According to transition-state theory on r2SCAN+rVV10 (no better than guessing on published processes), the initial uptake of HfI4 after the inhibitor bis(dimethylamino)dimethylsilane (100 Pa; a layer with a one-molecule gap in each cell wherever it stays) on bare W(110) versus amorphous Si3N4 with surface densities of 4.3 nm⁻² NH2 and 4.3 nm⁻² NH (10 Pa precursor partial pressure) (remark: this method missed its lab check on sticking probabilities; first steps on ideal surfaces, not a film's selectivity; one patch of a glass that a learned potential made; the slab has a lower form; this approach missed its lab check on selectivity; uptake on Si3N4 may be too high; uptake on W(110) may be too high) has a log10[uptake rate on W(110) / uptake rate on Si3N4] at 150 °C of 0.0, a log10[uptake rate on W(110) / uptake rate on Si3N4] at 250 °C of 0.0 and a log10[uptake rate on W(110) / uptake rate on Si3N4] at 350 °C of 0.0.